| formula | case | functional | remark | ¹⁷⁷Hf isotropic hyperfine parameter a_iso [MHz] | ¹⁷⁷Hf dipolar HFC A_dip (A∥ = A_iso + 2A_dip) [MHz] |
|---|---|---|---|---|---|
| monoclinic hafnium oxide | Sn–Y complex (Sn_{Hf}–Y_{Hf}), charge 0, spin 1/2, about C1 symmetry, nucleus: Hf with 7 O at 2.00 to 2.32 Å, 2.16 Å from the atom with the most spin | r2SCAN on HSE06 geometries | the isotropic part lacks core polarization | -20.3 | 1.12 |